DFT results

With SevenNet-0 (machine-learned potential), we obtain for Pt$_2$Pd$_3$Ge$_2$Si$_3$ (P3m1) (remark: doubtful: it relaxed to a cell whose proportions differ from the given one's by over 8%) a volume of 17 Å³/atom.